Calculated properties

Task: estimate the ωB97M-V//ωB97X-D3(BJ) result for dissociative electron capture by gaseous Ru(O)H$_2$ to give RuH$_2$⁻ and atomic oxygen (remark: not checked against measurements).
Answer: thermochemical reaction threshold ΔE(0 K) 3.77 eV

Task: estimate the rev-vdW-DF2 result for free-standing monolayer 2H-MoS$_2$ with C replacing S next to a vacancy of S in the opposite S plane (remark: a lower bound, as the guest's own compounds aren't counted; not checked against measurements).
Answer: zero-charge formation energy under molybdenum-rich conditions, with carbon from graphite 2.76 eV and zero-charge formation energy under sulfur-rich conditions, with carbon from graphite 5.44 eV

Task: estimate the r²SCAN result for a Zn-for-B substitution in zinc blende BN (q = -1).
Answer: distance of the zinc atom from its nominal lattice position 0.00 Å

Q: What does LAK give for an orthorhombic Hf$_{0.5}$Zr$_{0.5}$O$_2$ MIM capacitor with (001)-oriented W electrodes and one Zr replaced by Al (7-fold O-coordinated site in o-Hf$_{0.5}$Zr$_{0.5}$O$_2$, 8.0 Å from the outer electrode plane at interface 2, 7.5×10¹³ cm⁻²) (remark: one site in one model; not checked against measurements)?
A: The formation energy at the electrode's Fermi level, against fcc Al and hcp Zr is 1.75 eV.

Q: What does CCSD(T)//ωB97X-D3(BJ) give for the gas-phase dissociation SiF2(NMe2) → SiF2 + NMe2 (remark: not checked against measurements)?
A: The bond dissociation energy (BDE) at 0 K is 2.06 eV.

Task: estimate the DD-PBE0 result for interstitial O in amorphous In-Ga oxide (In:Ga = 1:1) (at a site where it rests at charge 0 as a peroxide ion, with O bonded to In at 2.19 Å, In at 2.24 Å, Ga at 2.33 Å, and O bonded to Ga at 1.87 Å, In at 2.36 Å, Fermi level at the conduction band minimum, against ½O2) (remark: a learned potential made the glass; not checked against measurements, and a related check on crystals missed; a single hole may be bound too weakly; one site in one model).
Answer: energy required to form the defect in charge state -1 0.08 eV

Q: What does scalar-relativistic r2SCAN give for an isolated pair of neutral Rh and Ta atoms (lowest electronic state found)?
A: The energy of the second-lowest electron configuration found relative to the lowest at r = 0.8 Å is 0.20 eV, the energy of the second-lowest electron configuration found relative to the lowest at r = 0.9 Å is 0.48 eV, the energy of the second-lowest electron configuration found relative to the lowest at r = 1 Å is 0.57 eV, the energy of the second-lowest electron configuration found relative to the lowest at r = 1.1 Å is 0.27 eV, the energy of the second-lowest electron configuration found relative to the lowest at r = 1.2 Å is 0.09 eV and the energy of the second-lowest electron configuration found relative to the lowest at r = 1.3 Å is 0.22 eV.

Q: What does HISS give for near-interfacial V_O defect with one S atom added, a-HfO$_2$ on a-InGa$_3$Zn$_2$O$_8$ (0.2 Å into the a-HfO$_2$ from interface 1) (remark: one site in one model; includes a wider rearrangement of the stack; a lower structure may be missing; not checked against measurements)?
A: The passivation reaction energy (negative if exothermic) exchanging atoms with orthorhombic S8 (Fermi level at mid-gap of amorphous InGa3Zn2O8) is -1.98 eV and the energy change on passivating with H$_2$S and liberating H$_2$ (negative if exothermic), E$_F$ at mid-gap of amorphous InGa$_3$Zn$_2$O$_8$ is -1.48 eV.

Q: What does HSE06 give for a Ge-for-Si substitution in beta-Si$_3$N$_4$ (No. 176) (q = -2, off-site relaxation to a geometry resembling Ge_i + neighboring vacancy) (remark: its small supercell probably lowers the symmetry)?
A: The on-site force constant of Ge along the softest direction is 13.1 eV/Å², the middle eigenvalue of the on-site force-constant matrix of Ge is 13.5 eV/Å² and the on-site force constant of Ge along the stiffest direction is 23.3 eV/Å².

Q: What does harmonic transition-state theory on r2SCAN+rVV10//rev-vdW-DF2 give for the dissociation step *Co(PF$_3$)$_3$ → *Co(PF$_3$)$_2$ + *PF$_3$ on the (100) facet of CoSi terminated by both Co and Si (remark: the same calculation in rev-vdW-DF2 missed its lab check on barriers; no saddle, as the path falls straight to the products; the slab's lower magnetic state isn't used)?
A: The log10(k$_f$/s⁻¹) at 200 °C is 9.7, the log10(k$_f$/s⁻¹) at 300 °C is 10.2 and the log10(k$_f$/s⁻¹) at 400 °C is 10.6.

Q: What does r2SCAN+rVV10 give for SiH3Cl adsorbed on Si(100)-(2×1) with H-Si-Si-H surface dimers (one H per dimer atom) (lateral cell area: 1.18 nm²)?
A: The Δμ per cell on adsorption (positive for positive end outward) is -0.13 e Å, the shift in the adsorption energy due to zero-point vibrations is 0.03 eV and the adsorption entropy ΔS$_{ads}$ at 250 °C and 1 bar, harmonic approximation is -135 J/(mol K).

Task: estimate the r2SCAN-D4/SMD//B3LYP-D4 result for the aqueous cleavage of the Ge-Si bond of GeH(GeH3)2-SiH3 (a cluster model of SiGe) by water (3 further explicit waters, in pure water, direct path with no adduct) (remark: this method missed its lab check; in ωB97M-V/SMD it lies below a neighboring minimum, so is no barrier from that side).
Answer: TS2 free energy vs. free reactants (2 H transfers, 25 °C) 173.3 kJ/mol

Task: estimate the HSE06 result for interstitial W in α-Al2O3 (R-3c) (charge +1, spin 1/2, about Ci symmetry).
Answer: integrated spin density summed over all Al sites 0.04 electrons, integrated spin density summed over all O sites 0.24 electrons and integrated spin density summed over all W sites 0.72 electrons

Task: estimate the r²SCAN result for a Ga atom (bonded to 4 O; 3.53 Å from the defect) at interstitial H (charge -1; as a hydroxyl; nearest metals Zn at 2.3 Å, Ga at 2.3 Å, Ga at 2.5 Å, Ga at 3.2 Å and Zn at 3.3 Å) in amorphous Ga-Zn oxide (Ga:Zn = 1:1) (remark: not checked against measurements; a learned potential made the glass; it may ionize in a larger cell; metals trap two of the electrons, and in HSE06 such forms are almost never as stable as charge +1; includes a lasting rearrangement of the glass; without the cell's charged background, about 0.2 eV higher per unit of positive charge; with the core hole its sign may differ).
Answer: initial-state Ga 1s binding energy relative to the average for gallium in the defect-free film -0.23 eV and initial-state chemical shift of the Ga 1s XPS binding energy from the same atom's defect-free value 0.09 eV

Q: What does PBE0-D3(BJ)//ωB97X-D3(BJ) give for the appearance of Br⁺ from gaseous PtBr$_4$ under electron impact (co-products: PtBr$_3$ + 2 e⁻) (remark: not checked against measurements; a ground state's spin is unsure)?
A: The thermochemical reaction threshold ΔE(0 K) is 13.42 eV.

Task: estimate the r2SCAN+rVV10 result for C-doped monoclinic Hf$_{0.5}$Zr$_{0.5}$O$_2$ (P21/c) with 12.5% of cation sites substituted (relaxed lattice parameters and positions (zero stress), one Hf$_{14}$Zr$_{14}$C$_4$O$_{64}$ SQS, no configurational averaging) (remark: not checked against measurements).
Answer: shortest cell edge in the pseudocubic setting 5.128 Å, intermediate pseudo-cubic cell parameter 5.182 Å and long-axis lattice parameter of the pseudocubic cell 5.327 Å